Simulation summary

HSEsol run on Ca3PbH2 in Cmcm, no. 63, (110) surface plane, 13.9 Å slab finished: theoretical energy band gap = 0.3 eV
HSE06 hybrid DFT run on SrCaSb in I4/mmm, (100) surface, 9.7 Å film finished: theoretical energy band gap = 0.3 eV
HSE06 hybrid DFT run on Al3Ga3S6Te2Se in Cm finished: theoretical energy band gap = 1.2 eV
GGA-PBEsol run on CaSn4Se6 in Cmm2, no. 35, (010) surface plane, 8.8 Å slab finished: theoretical energy band gap = 0.0 eV